Task: estimate the r²SCAN result for NaNi₂Se₂ (P-3m1).
Answer: formation energy -0.5 eV per atom

Q: What does r²SCAN give for the (20-1) face of Y₂GeO₅ (C2/c)?
A: The surface energy is 1.0 J/m².

Q: What does r²SCAN give for the (210) surface of MnP-type PtGe (Pnma)?
A: The work function is 5.0 eV.

Q: What does r²SCAN give for Mn₂ScO₆ (P-31m)?
A: The shear modulus is 80 GPa and the Young's modulus is 210 GPa.

Q: What does r²SCAN give for SrGaAlS₄ (P4/nbm)?
A: The bulk modulus is 39 GPa.

Task: estimate the RPBE result for the (001) face of orthorhombic Sr₂Ge (remark: on (001), nearest to Ge and Sr).
Answer: barrier to splitting gaseous H2 in RPBE 0.284 eV and transition-state energy for splitting H2 in RPBE 0.28 eV

Task: estimate the r²SCAN result for NbNi₄ (I4/m).
Answer: bulk modulus 227 GPa

Task: estimate the r²SCAN result for the (001) face of Pd₄GeSb (Pnma) (slab: large).
Answer: adsorption energy of H by r2SCAN -0.42 eV, adsorption energy of S by r2SCAN -1.253 eV and adsorption energy of H less that of S by r2SCAN 0.83 eV

Q: What does the study of adsorption in HSE06+D4 (starting from r2SCAN+rVV10's structures) give for the (010) face of CsAgS₃ (C2/c)?
A: The adsorption energy of CO by HSE06+D4 is -0.21 eV.

Task: estimate the HSE result for BaZn2O3 (Cmc21).
Answer: calculated least direct gap 3.53 eV and calculated band gap with spin-orbit coupling 3.53 eV

Q: What does HSE give for AgCdGaTe3 (Cm)?
A: The calculated least direct gap is 0.74 eV and the calculated band gap with spin-orbit coupling is 0.59 eV.

Task: estimate the r²SCAN result for a N interstitial in Pt₃Sn₂Sb₄ (Pm).
Answer: binding energy of one added N atom -2.65 eV, volume that one added N atom takes up 11.0 Å³ and change of the cell's net moment with one N atom added 0.00 μB